Computed values

indium hafnium tantalum oxide InHf9TaO21 (P-1) by r2SCAN -> K0 146 GPa
beta-silver(I) iodide by r2SCAN+rVV10 -> modulus of rigidity 4 GPa, Young's modulus 12 GPa [experiment: shear modulus 4.4 GPa (β), Young's modulus 12 GPa (β)]
sodium yttrium niobium oxide Na26YNb7O32 (P1) by HSE06 -> calculated band gap 4.4 eV
Ni3CoTe8 (R-3) by r2SCAN -> density 7.79 g/cm3, energy above the convex hull of competing phases 68 meV per atom, atomization energy per atom 3.22 eV per atom, Fermi-level density of states 0.40 per eV per atom
Rb2LaPd5As2 (I4/mmm) by r2SCAN -> elongation of the Wulff shape 1, Wulff shape flatness 6.16, fraction of the Wulff shape covered by the predominant {hkl} family 76 %, average surface energy of the equilibrium crystal shape 0.27 J/m², formation energy of a 5 nm nanoparticle -0.584 eV per atom
NaBa24N8F23 (Cm), (100) facet by r2SCAN -> surface energy σ 0.2 J/m²
Na3OI (Pm-3m) by G₀W₀@r2SCAN (with r2SCAN's spin-orbit coupling added) -> calculated direct QP gap (G₀W₀+SOC) 4.26 eV, calculated offset of the smallest direct gap above the band gap in G0W0 with SOC 0.00 eV
Pd3Bi4 (C2/m) by r2SCAN -> modulus of rigidity 22 GPa, Young's modulus 60 GPa